According to MACE-MPA-0 (machine-learned potential), Ge2SbNbO6 (Amm2) has a volume of 16.5 Å3/atom.